Relaxed structures from a DFT study of Be on Si's site at the 90° Shockley partial in Si (Fd-3m)

They can include metastable forms and reference structures, such as a clean host or a free molecule. Learned potentials proposed many of the starting structures, and made any amorphous part.

The defect in the dipole's cell (BeSi575), relaxed in r2SCAN:
576
Lattice="18.8433 -18.9121 -0.0004 21.0148 18.9121 -0.0003 0 0 15.3992" pbc="T T T"
Si 16.465 -12.984 0.037
Si 23.085 -12.991 0.046
Si 18.679 -12.198 0.036
Si 25.258 -12.155 0.042
Si 11.934 -9.843 0.025
Si 18.643 -9.838 0
Si 7.473 -6.656 0.047
Si 9.703 -5.787 0.045
Si 30.747 3.388 0.037
Si 30.731 5.802 0.029
Si 32.959 6.671 0.036
Si 26.261 9.041 0.005
Si 21.787 9.846 0.001
Si 28.495 9.857 0.027
Si 15.166 12.171 0.018
Si 21.752 12.207 0.033
Si 17.343 12.996 0.025
Si 23.967 12.995 0.043
Si 21.008 -16.153 0.094
Si 16.571 -15.343 0.071
Si 9.692 -3.37 0.068
Si 31.816 -2.912 0.057
Si 5.063 -2.75 0.103
Si 37.979 -0.394 0.144
Si 35.379 2.765 0.071
Si 8.648 2.898 0.131
Si 4.341 3.567 0.1
Si 17.243 15.346 0.067
Si 23.867 15.355 0.083
Si 19.421 16.157 0.079
Si 2.477 0.401 0.178
Si 35.74 0.412 0.167
Si 4.734 -0.394 0.254
Si 31.463 -0.625 0.374
Si 9.087 0.619 0.534
Si 29.306 -0.494 1.389
Si 11.357 0.631 1.431
Si 15.748 -0.392 1.701
Si 13.148 -3.47 1.828
Si 19.909 -3.537 1.847
Si 26.458 -3.539 1.842
Si 28.664 -2.766 1.784
Si 15.448 -2.737 1.829
Si 18.014 0.395 1.773
Si 18.295 2.744 1.829
Si 11.777 2.913 1.79
Si 20.535 3.544 1.848
Si 13.991 3.603 1.81
Si 14.052 5.943 1.847
Si 15.3 -9.831 1.926
Si 21.953 -9.84 1.924
Si 28.52 -9.791 1.872
Si 17.531 -9.05 1.919
Si 24.15 -9.027 1.916
Si 30.723 -6.752 1.863
Si 17.563 -6.686 1.882
Si 24.176 -6.679 1.883
Si 32.915 -5.976 1.95
Si 13.085 -5.851 1.88
Si 19.797 -5.898 1.88
Si 26.384 -5.888 1.861
Si 22.152 -2.738 1.85
Si 22.565 -0.402 1.859
Si 24.923 0.349 1.91
Si 25.047 2.715 1.884
Si 27.344 3.437 1.867
Si 27.366 5.831 1.895
Si 20.637 5.904 1.877
Si 29.61 6.634 1.945
Si 16.259 6.707 1.871
Si 22.873 6.688 1.89
Si 9.687 6.803 1.866
Si 29.614 9.037 1.95
Si 16.279 9.052 1.904
Si 22.902 9.054 1.92
Si 11.897 9.836 1.869
Si 25.133 9.84 1.929
Si 18.477 9.852 1.915
Si 18.438 12.207 1.95
Si 17.696 -16.141 2.01
Si 19.895 -15.349 2.012
Si 13.107 -13.005 1.964
Si 19.79 -12.992 1.968
Si 15.331 -12.201 1.957
Si 21.988 -12.196 1.965
Si 10.818 -9.021 1.952
Si 10.827 -6.617 1.957
Si 6.317 -5.889 1.977
Si 32.848 -3.648 2
Si 6.242 -3.516 2.016
Si 34.992 -2.766 1.999
Si 8.463 -2.649 2.029
Si 31.997 2.672 1.977
Si 5.44 2.768 2.035
Si 34.208 3.536 1.983
Si 7.569 3.662 2.043
Si 7.509 5.994 1.973
Si 25.106 12.213 1.962
Si 20.637 13 1.962
Si 20.53 15.357 2.002
Si 22.728 16.15 2.015
Si 1.408 -0.401 2.098
Si 34.725 -0.411 2.115
Si 39.014 0.409 2.085
Si 32.49 0.34 2.212
Si 5.802 0.42 2.204
Si 8.083 -0.311 2.393
Si 12.376 -0.302 3.424
Be 29.277 0.457 3.426
Si 14.671 0.409 3.6
Si 29.598 -3.667 3.735
Si 12.023 -2.645 3.745
Si 19.092 -0.402 3.699
Si 21.353 0.399 3.713
Si 28.514 2.564 3.749
Si 15.001 2.754 3.726
Si 10.775 3.761 3.74
Si 18.632 -9.85 3.85
Si 25.228 -9.819 3.845
Si 20.846 -9.063 3.845
Si 14.175 -9.041 3.847
Si 27.425 -9.038 3.799
Si 14.199 -6.661 3.81
Si 20.869 -6.71 3.81
Si 27.422 -6.714 3.787
Si 29.631 -5.991 3.776
Si 16.453 -5.899 3.801
Si 23.08 -5.921 3.807
Si 23.159 -3.577 3.781
Si 16.55 -3.536 3.759
Si 18.812 -2.752 3.764
Si 25.372 -2.828 3.789
Si 21.625 2.751 3.768
Si 17.225 3.539 3.754
Si 23.892 3.529 3.778
Si 17.326 5.897 3.79
Si 23.982 5.896 3.809
Si 10.78 6.066 3.778
Si 19.543 6.696 3.804
Si 26.236 6.662 3.807
Si 12.997 6.75 3.775
Si 26.26 9.047 3.847
Si 12.996 9.074 3.79
Si 19.572 9.055 3.836
Si 15.195 9.841 3.833
Si 21.788 9.845 3.847
Si 21.009 -16.153 3.945
Si 16.554 -15.351 3.928
Si 16.455 -12.992 3.891
Si 23.085 -12.991 3.896
Si 18.67 -12.208 3.888
Si 25.258 -12.155 3.891
Si 11.939 -9.837 3.875
Si 7.474 -6.658 3.897
Si 9.704 -5.788 3.894
Si 9.694 -3.371 3.917
Si 31.747 -2.823 3.903
Si 35.356 2.759 3.932
Si 30.789 3.416 3.88
Si 30.746 5.824 3.874
Si 32.971 6.68 3.886
Si 28.496 9.854 3.875
Si 15.161 12.176 3.872
Si 21.753 12.206 3.881
Si 17.338 13 3.879
Si 23.968 12.994 3.892
Si 17.235 15.352 3.923
Si 23.868 15.355 3.933
Si 19.414 16.161 3.933
Si 5.064 -2.75 3.953
Si 25.872 -0.549 3.954
Si 31.269 -0.527 4.046
Si 37.944 -0.394 4.021
Si 2.478 0.401 4.032
Si 8.649 2.898 3.98
Si 4.343 3.567 3.95
Si 4.736 -0.394 4.105
Si 35.686 0.403 4.065
Si 9.092 0.619 4.383
Si 28.122 -0.495 5.108
Si 11.362 0.63 5.279
Si 28.543 -2.797 5.609
Si 15.748 -0.393 5.55
Si 18.012 0.393 5.619
Si 11.779 2.913 5.638
Si 27.311 3.437 5.64
Si 28.519 -9.793 5.721
Si 30.721 -6.765 5.697
Si 17.55 -6.696 5.733
Si 24.142 -6.716 5.739
Si 26.353 -5.975 5.728
Si 13.083 -5.853 5.731
Si 19.781 -5.91 5.73
Si 26.389 -3.654 5.708
Si 19.88 -3.551 5.7
Si 13.147 -3.472 5.678
Si 22.11 -2.754 5.701
Si 15.447 -2.739 5.678
Si 22.348 -0.402 5.663
Si 24.581 0.38 5.674
Si 18.291 2.743 5.676
Si 24.989 2.723 5.694
Si 20.53 3.543 5.692
Si 13.993 3.601 5.658
Si 27.347 5.832 5.716
Si 14.053 5.942 5.695
Si 20.636 5.904 5.724
Si 16.261 6.705 5.719
Si 22.871 6.691 5.735
Si 9.687 6.801 5.715
Si 11.898 9.826 5.711
Si 13.09 -13.018 5.82
Si 19.783 -13 5.819
Si 15.317 -12.213 5.81
Si 21.982 -12.207 5.816
Si 21.939 -9.856 5.776
Si 15.291 -9.841 5.778
Si 17.522 -9.06 5.77
Si 24.135 -9.054 5.77
Si 10.814 -9.027 5.802
Si 10.826 -6.621 5.808
Si 6.318 -5.889 5.826
Si 32.896 -5.949 5.785
Si 32.818 -3.608 5.829
Si 34.965 -2.754 5.844
Si 31.948 2.671 5.844
Si 34.177 3.521 5.85
Si 7.509 5.993 5.822
Si 29.601 6.619 5.792
Si 16.279 9.05 5.751
Si 29.61 9.028 5.8
Si 22.901 9.056 5.767
Si 25.133 9.84 5.775
Si 18.477 9.852 5.764
Si 18.438 12.207 5.799
Si 25.107 12.213 5.81
Si 20.637 12.999 5.81
Si 17.693 -16.146 5.86
Si 19.891 -15.354 5.862
Si 6.244 -3.516 5.865
Si 8.465 -2.649 5.878
Si 39.013 0.407 5.938
Si 5.441 2.768 5.886
Si 7.57 3.661 5.893
Si 20.529 15.355 5.85
Si 22.728 16.148 5.864
Si 1.408 -0.404 5.95
Si 34.515 -0.422 5.954
Si 32.168 0.303 6.057
Si 5.807 0.42 6.054
Si 8.088 -0.311 6.242
Si 12.378 -0.302 7.275
Si 27.78 0.347 7.304
Si 29.596 -3.688 7.539
Si 14.672 0.409 7.452
Si 27.422 -6.746 7.648
Si 29.621 -6.008 7.598
Si 23.167 -3.551 7.632
Si 16.541 -3.541 7.614
Si 18.799 -2.756 7.622
Si 25.378 -2.762 7.614
Si 12.024 -2.645 7.595
Si 19.058 -0.403 7.568
Si 25.568 -0.401 7.613
Si 21.301 0.405 7.594
Si 28.35 2.656 7.606
Si 15.001 2.754 7.577
Si 21.611 2.754 7.618
Si 17.225 3.537 7.604
Si 23.879 3.536 7.619
Si 10.778 3.76 7.59
Si 17.327 5.894 7.639
Si 10.782 6.066 7.628
Si 12.999 6.749 7.624
Si 26.233 6.66 7.65
Si 12.997 9.072 7.637
Si 16.451 -12.995 7.74
Si 23.083 -12.997 7.747
Si 18.667 -12.21 7.738
Si 25.256 -12.163 7.743
Si 11.925 -9.854 7.727
Si 18.631 -9.85 7.701
Si 25.224 -9.831 7.698
Si 14.164 -9.052 7.698
Si 20.845 -9.06 7.696
Si 27.425 -9.062 7.657
Si 7.474 -6.659 7.746
Si 14.192 -6.67 7.661
Si 20.868 -6.703 7.662
Si 16.445 -5.905 7.654
Si 23.079 -5.904 7.659
Si 9.704 -5.789 7.744
Si 30.704 3.363 7.742
Si 30.707 5.784 7.733
Si 23.976 5.901 7.657
Si 19.543 6.694 7.653
Si 32.941 6.657 7.739
Si 26.258 9.045 7.692
Si 19.572 9.054 7.684
Si 15.193 9.848 7.674
Si 21.788 9.844 7.696
Si 28.495 9.853 7.724
Si 15.154 12.186 7.705
Si 21.753 12.205 7.73
Si 17.333 13.005 7.724
Si 23.969 12.993 7.74
Si 21.008 -16.156 7.794
Si 16.551 -15.356 7.776
Si 9.694 -3.372 7.767
Si 31.742 -2.868 7.778
Si 5.066 -2.751 7.801
Si 37.899 -0.4 7.84
Si 35.351 2.754 7.779
Si 8.652 2.897 7.83
Si 4.341 3.564 7.8
Si 17.225 15.358 7.765
Si 23.869 15.353 7.78
Si 19.407 16.159 7.775
Si 2.483 0.399 7.878
Si 35.614 0.389 7.87
Si 4.74 -0.395 7.953
Si 31.257 -0.591 8.115
Si 9.096 0.619 8.234
Si 28.994 -0.615 9.035
Si 11.367 0.63 9.132
Si 15.739 -0.393 9.411
Si 30.721 -6.76 9.536
Si 26.412 -3.595 9.531
Si 13.145 -3.472 9.531
Si 28.62 -2.89 9.473
Si 15.444 -2.739 9.533
Si 22.345 -0.391 9.532
Si 17.997 0.396 9.489
Si 24.574 0.416 9.541
Si 18.288 2.744 9.531
Si 11.781 2.913 9.49
Si 20.527 3.546 9.548
Si 27.256 3.495 9.54
Si 13.996 3.602 9.511
Si 14.054 5.943 9.547
Si 21.943 -9.85 9.625
Si 15.291 -9.841 9.627
Si 28.522 -9.803 9.576
Si 17.521 -9.058 9.62
Si 24.139 -9.045 9.618
Si 17.551 -6.695 9.584
Si 24.156 -6.702 9.584
Si 32.906 -5.974 9.639
Si 13.082 -5.853 9.582
Si 19.781 -5.907 9.583
Si 26.36 -5.932 9.561
Si 19.882 -3.548 9.553
Si 22.113 -2.744 9.555
Si 24.955 2.754 9.559
Si 20.634 5.905 9.577
Si 27.33 5.87 9.585
Si 29.592 6.627 9.649
Si 16.263 6.705 9.566
Si 22.869 6.693 9.587
Si 9.69 6.794 9.568
Si 16.28 9.05 9.594
Si 22.9 9.056 9.618
Si 11.897 9.83 9.556
Si 25.132 9.839 9.623
Si 18.478 9.85 9.612
Si 18.437 12.206 9.643
Si 17.693 -16.146 9.705
Si 19.891 -15.354 9.709
Si 13.088 -13.019 9.667
Si 19.785 -12.998 9.668
Si 15.315 -12.212 9.659
Si 21.982 -12.204 9.665
Si 10.812 -9.026 9.653
Si 10.825 -6.621 9.658
Si 6.318 -5.89 9.675
Si 32.838 -3.642 9.686
Si 6.244 -3.517 9.714
Si 34.972 -2.759 9.699
Si 8.465 -2.65 9.728
Si 31.949 2.661 9.693
Si 5.442 2.766 9.735
Si 34.175 3.521 9.692
Si 7.57 3.659 9.742
Si 7.51 5.99 9.673
Si 29.608 9.032 9.652
Si 25.107 12.211 9.659
Si 20.636 12.997 9.658
Si 20.529 15.354 9.694
Si 22.727 16.146 9.708
Si 1.396 -0.406 9.782
Si 34.588 -0.414 9.842
Si 38.994 0.403 9.759
Si 5.809 0.419 9.902
Si 32.298 0.314 9.983
Si 8.088 -0.312 10.091
Si 12.38 -0.302 11.132
Si 28.035 0.321 11.081
Si 14.676 0.41 11.316
Si 29.642 -3.736 11.419
Si 12.023 -2.644 11.447
Si 19.067 -0.399 11.431
Si 25.749 -0.398 11.369
Si 28.396 2.658 11.437
Si 15.003 2.755 11.431
Si 10.777 3.759 11.441
Si 18.638 -9.843 11.549
Si 25.225 -9.827 11.546
Si 20.852 -9.051 11.544
Si 14.168 -9.047 11.548
Si 27.421 -9.049 11.5
Si 14.195 -6.666 11.512
Si 20.881 -6.692 11.51
Si 27.422 -6.729 11.486
Si 29.637 -6.04 11.463
Si 16.448 -5.901 11.505
Si 23.095 -5.89 11.504
Si 16.546 -3.538 11.466
Si 23.196 -3.534 11.475
Si 18.806 -2.752 11.476
Si 25.417 -2.742 11.453
Si 21.314 0.409 11.464
Si 21.607 2.759 11.478
Si 17.229 3.539 11.462
Si 23.867 3.551 11.49
Si 17.328 5.897 11.492
Si 23.97 5.912 11.516
Si 10.782 6.063 11.481
Si 19.546 6.692 11.508
Si 26.223 6.683 11.516
Si 12.996 6.755 11.474
Si 12.995 9.079 11.487
Si 19.572 9.052 11.535
Si 26.254 9.059 11.55
Si 15.199 9.833 11.523
Si 21.01 -16.155 11.64
Si 16.557 -15.349 11.622
Si 16.458 -12.989 11.588
Si 23.084 -12.995 11.596
Si 18.672 -12.203 11.586
Si 25.257 -12.16 11.591
Si 11.929 -9.848 11.576
Si 7.474 -6.656 11.597
Si 9.704 -5.786 11.595
Si 9.694 -3.37 11.618
Si 31.777 -2.889 11.632
Si 5.063 -2.752 11.65
Si 35.36 2.76 11.625
Si 30.729 3.383 11.59
Si 4.342 3.565 11.647
Si 30.719 5.798 11.582
Si 32.95 6.665 11.588
Si 21.79 9.839 11.55
Si 28.494 9.858 11.577
Si 15.167 12.164 11.554
Si 21.753 12.202 11.58
Si 17.34 12.998 11.573
Si 23.968 12.989 11.59
Si 17.241 15.351 11.611
Si 23.867 15.351 11.629
Si 19.417 16.157 11.624
Si 37.946 -0.396 11.696
Si 2.477 0.399 11.715
Si 35.692 0.402 11.73
Si 8.65 2.897 11.681
Si 4.735 -0.396 11.796
Si 31.331 -0.609 11.992
Si 9.09 0.619 12.085
Si 29.075 -0.602 12.931
Si 11.358 0.631 12.982
Si 28.652 -2.878 13.324
Si 15.756 -0.392 13.271
Si 24.719 0.402 13.346
Si 11.779 2.912 13.341
Si 28.519 -9.792 13.423
Si 30.729 -6.764 13.407
Si 17.561 -6.688 13.433
Si 24.167 -6.691 13.431
Si 13.084 -5.851 13.431
Si 19.794 -5.898 13.431
Si 26.372 -5.918 13.408
Si 26.44 -3.58 13.378
Si 13.147 -3.47 13.381
Si 19.904 -3.539 13.4
Si 15.448 -2.737 13.385
Si 22.143 -2.734 13.399
Si 22.447 -0.387 13.36
Si 18.026 0.394 13.358
Si 18.296 2.744 13.389
Si 24.991 2.749 13.4
Si 20.537 3.54 13.414
Si 27.286 3.489 13.378
Si 13.991 3.606 13.36
Si 14.051 5.948 13.396
Si 20.638 5.901 13.435
Si 27.344 5.866 13.428
Si 16.26 6.707 13.419
Si 9.686 6.802 13.416
Si 16.279 9.05 13.45
Si 11.898 9.827 13.416
Si 13.099 -13.01 13.515
Si 19.79 -12.993 13.516
Si 15.325 -12.205 13.507
Si 21.987 -12.198 13.514
Si 15.298 -9.834 13.476
Si 21.949 -9.843 13.473
Si 17.529 -9.051 13.47
Si 10.815 -9.022 13.502
Si 24.145 -9.035 13.466
Si 10.827 -6.618 13.508
Si 32.922 -5.996 13.485
Si 6.315 -5.888 13.526
Si 32.875 -3.673 13.528
Si 34.996 -2.764 13.545
Si 31.973 2.669 13.54
Si 34.192 3.531 13.54
Si 7.509 5.992 13.522
Si 29.601 6.633 13.498
Si 22.874 6.685 13.454
Si 29.612 9.036 13.501
Si 22.901 9.052 13.477
Si 18.478 9.85 13.462
Si 25.132 9.839 13.484
Si 18.44 12.204 13.494
Si 25.105 12.212 13.515
Si 20.638 12.997 13.508
Si 20.531 15.353 13.546
Si 17.703 -16.142 13.552
Si 19.898 -15.349 13.557
Si 6.241 -3.515 13.564
Si 8.462 -2.649 13.578
Si 1.418 -0.404 13.636
Si 39.031 0.41 13.612
Si 5.438 2.767 13.584
Si 7.567 3.66 13.592
Si 22.729 16.146 13.56
Si 34.653 -0.411 13.677
Si 32.391 0.329 13.813
Si 5.799 0.419 13.751
Si 8.081 -0.311 13.94
Si 12.372 -0.302 14.977
Si 28.133 0.323 14.97
Si 25.843 -0.397 15.24
Si 14.664 0.411 15.156
Si 27.427 -6.715 15.339
Si 29.638 -6.01 15.324
Si 29.649 -3.694 15.291
Si 16.556 -3.534 15.313
Si 23.217 -3.525 15.323
Si 18.82 -2.748 15.321
Si 25.442 -2.732 15.302
Si 12.021 -2.644 15.296
Si 19.14 -0.402 15.285
Si 21.431 0.389 15.328
Si 21.642 2.745 15.335
Si 28.42 2.666 15.283
Si 14.998 2.756 15.278
Si 17.223 3.542 15.309
Si 10.774 3.761 15.29
Si 17.325 5.899 15.342
Si 10.78 6.067 15.329
Si 12.996 6.754 15.327
Si 12.995 9.078 15.344
Si 25.229 -9.82 15.395
Si 14.173 -9.043 15.396
Si 20.858 -9.045 15.394
Si 27.424 -9.038 15.351
Si 14.2 -6.662 15.36
Si 20.89 -6.687 15.359
Si 16.454 -5.897 15.352
Si 23.105 -5.881 15.353
Si 23.913 3.509 15.357
Si 23.99 5.882 15.374
Si 19.541 6.697 15.357
Si 26.243 6.654 15.375
Si 19.571 9.056 15.386
Si 15.198 9.838 15.381
